DFT results

Crystal	Case	Method	Remark	NQCC C_Q for ¹⁷O [MHz]
underdense amorphous InGaZnO4 of density 4.75 g/cm³	O atom (bonded to 2 In and 2 Zn; 3.54 Å from the defect) at an O vacancy holding one H (charge -1; as H on metal; the missing O was bonded to 1 In, 1 Ga and 1 Zn; nearest metals In at 1.7 Å, Zn at 1.8 Å, Ga at 2.3 Å, In at 3.7 Å and In at 4.2 Å)	HSE06 on r²SCAN geometries	such values missed their lab check; a learned potential made the glass; metals trap two of the electrons, and in HSE06 such forms are almost never as stable as charge +1; the sign means little, as η is near 1	-2.08